Simulation summary

| compound | symmetry | case | theory | result |
|---|---|---|---|---|
| Cd1 Hg1 S7 Zn5 | R3m, no. 160 | - | HSE06 | calculated E$_g$ 2.0 eV |
| As1 Bi3 Nb3 Ta1 | Pmm2, no. 25 | [010] axis strained uniaxially by +1.2% | r2SCAN | volume 22 Å³ per atom |